compound  system  theory  remark  result
reaction Ru(tmm)(CO)3* → Ru(tmm)(CO)2* + CO* on Ru(10-15) precovered with 8.9 NH per nm²  1.69 nm² cell, tmm: trimethylenemethane  optB88-vdW//rev-vdW-DF2  the same calculation in rev-vdW-DF2 missed its lab check on clean surfaces' barriers  activation barrier from the adsorbed reactant 0.19 eV; energy of the transition state relative to the gas-phase reactant -1.65 eV
Al(CH3CH(CH2)CH3)* → Al* + CH3CH(CH2)CH3* on Al/Ru-terminated RuAl(110)  -  optB88-vdW//rev-vdW-DF2  the same calculation in rev-vdW-DF2 missed its lab check  activation barrier from the adsorbed reactant 0.93 eV
elementary step (CH3)2NNH2* → N(CH3)2* + NH2* over Rh(111) in the presence of 7.9 preadsorbed NH species per nm²  A = 1.01 nm²  RPBE//rev-vdW-DF2  the layer rearranges into a higher form than its reference, and a lower one may exist  activation barrier from the adsorbed reactant 2.42 eV; energy of the transition state relative to the gas-phase reactant 2.45 eV
Rh(CH2CHCH2)(CO)* → Rh(CO)* + CH2CHCH2* on the (110) face of RhAl, Al/Rh-terminated, with 4.9 AlCl nm⁻² preadsorbed  A = 1.01 nm²  optB88-vdW//rev-vdW-DF2  the same calculation in rev-vdW-DF2 missed its lab check on clean surfaces' barriers; an adsorbed state may be short-lived  activation barrier from the adsorbed reactant 0.49 eV